Simulation summary

Q: What does rev-vdW-DF2 give for the activated complex for nitrogen diffusion into the (110) face of IrAl terminated by aluminum and iridium (N overlayer of areal density 5.9 nm⁻² (3 atoms per cell), most weakly held atom between its optimal sites on the surface and no more than 2.15 Å beneath it, remainder left adsorbed) (remark: the layer reconstructs the surface, and other reconstructions may be lower; the saddle leads to a state with another adatom moved)?
A: The wavenumber ν̃ of the lower of two localised N modes across the path in a static lattice is 410 cm-1 and the vibrational wavenumber of N in the frozen host (upper of two modes normal to the path) is 761 cm-1.